At the WC level, InGeP (space group No. 186) shows a N(E) within ~0.2 eV of E_F of 0.390 states/eV per atom.
At the WC level, Mn2FePd6 (space group No. 69) (+3% [100]/[010] shear strain) (remark: not the ground state) shows a N(E) within ~0.2 eV of E_F of 0.847 states/eV per atom, a spin polarisation in the vicinity of the Fermi level of -27.80 % and a highest spin moment of any atom of 3.630 μ_B.
According to LDA, WP (space group Fm-3m) has a N(E) within ~0.2 eV of E_F of 1.053 states/eV per atom and an average v_F of 5.483 10⁵ m/s.
According to HSE06, Zr6RuRh (space group No. 139) has a N(E) within ~0.2 eV of E_F of 0.638 states/eV per atom.
According to r²SCAN, Ta7Mo (space group No. 47) has a N(E) within ~0.2 eV of E_F of 1.024 states/eV per atom.
At the optB88-vdW level, TiPdSi (space group No. 189) shows a N(E) within ~0.2 eV of E_F of 0.572 states/eV per atom and an energy per atom referenced to the Pnma structure of 31.06 meV per atom.
According to HSE06, SrCaAu2Al2 (space group No. 164) has a N(E) within ~0.2 eV of E_F of 0.449 states/eV per atom.
According to r²SCAN, FeAu (space group No. 221) (remark: not the ground state; doubtful) has a N(E) within ~0.2 eV of E_F of 0.821 states/eV per atom, an average v_F of 4.608 10⁵ m/s, a spin polarisation in the vicinity of the Fermi level of -69.12 % and an energy per atom referenced to the P4/mmm structure of 94.07 meV per atom.
According to GGA-PBEsol, PrPtPdAl (space group No. 186) has a N(E) within ~0.2 eV of E_F of 2.140 states/eV per atom, a spin polarisation in the vicinity of the Fermi level of 78.93 % and a highest spin moment of any atom of 1.904 μ_B.
According to OFR2, HfTaV2C4 (space group No. 12) has a N(E) within ~0.2 eV of E_F of 0.446 states/eV per atom.
According to HSE06, Fe3Ni2 (space group No. 123) (+1.6% axial strain along [100] at fixed cross-section) (remark: doubtful: the cells may be in different spin or electronic states, so their differences needn't come from the stated change) has a N(E) within ~0.2 eV of E_F of 0.430 states/eV per atom, a spin polarisation in the vicinity of the Fermi level of -57.35 % and a highest spin moment of any atom of 3.264 μ_B. When unstrained Fe0.6Ni0.4 (alloy, Fm-3m) is measured, the ordered moment is 2.44 μB (polycrystal, for Fe, 298 K, disordered, neutron scattering).
At the HSE06 level, PtNiAg2Al6 (space group No. 38) shows a N(E) within ~0.2 eV of E_F of 0.181 states/eV per atom.
According to TM, K2ZrTaO6 (space group No. 225) ((001) in-plane biaxial strain of +1.5%) has a N(E) within ~0.2 eV of E_F of 0.536 states/eV per atom.
At the r²SCAN level, BaNi2Ge (space group No. 194) shows a N(E) within ~0.2 eV of E_F of 0.730 states/eV per atom.
According to PBEsol+SOC, FeCo2Pd (space group No. 123) has a N(E) within ~0.2 eV of E_F of 0.913 states/eV per atom, a highest spin moment of any atom of 2.761 μ_B and a largest absolute orbital contribution to an atom's magnetic moment of 0.086 μ_B.
At the OFR2 level, V6ReMn (space group Cmmm) shows a N(E) within ~0.2 eV of E_F of 0.832 states/eV per atom.
At the LDA level, IrCo2PtSi4 (space group Pmmm) (on the lattice of IrCo2NiSi4) shows a N(E) within ~0.2 eV of E_F of 0.693 states/eV per atom and a highest spin moment of any atom of 0.000 μ_B.
According to PBEsol+SOC, Mn3ZnGe2 (space group No. 191) has a N(E) within ~0.2 eV of E_F of 0.997 states/eV per atom, a highest spin moment of any atom of 1.659 μ_B and a largest absolute orbital contribution to an atom's magnetic moment of 0.008 μ_B.
At the HSE06 level, Fe6GaTl (space group No. 123) (remark: doubtful: it relaxed to a cell whose proportions differ from the given one's by over 8%) shows a N(E) within ~0.2 eV of E_F of 0.334 states/eV per atom, a spin polarisation in the vicinity of the Fermi level of -31.32 %, a shear modulus (VRH average) of 42.53 GPa, a Young's modulus (Voigt–Reuss–Hill average) of 113.3 GPa, a C11 of 158.8 GPa and a C12 of 72.61 GPa.
At the vdW-DF-C09 level, Mn2P (space group No. 194) (remark: doubtful: it relaxed to a cell whose proportions differ from the given one's by over 8%) shows a N(E) within ~0.2 eV of E_F of 0.856 states/eV per atom.
At the HISS level, Y2Ni4AlGe3 (space group No. 115) shows a N(E) within ~0.2 eV of E_F of 0.414 states/eV per atom.
According to GGA-PBEsol, V3Mo3RhGa (space group No. 146) has a N(E) within ~0.2 eV of E_F of 1.286 states/eV per atom.
At the r²SCAN level, Hf4ZrBN4 (space group I4/m) shows a N(E) within ~0.2 eV of E_F of 0.234 states/eV per atom.
At the r²SCAN level, LaLiCu2Ni2 (space group No. 164) ((10-10) in-plane biaxial strain of -1%) shows a N(E) within ~0.2 eV of E_F of 0.523 states/eV per atom, a strain energy E_s of 1.103 meV per atom and a mean in-plane stress (negative in compression) of -1.021 GPa.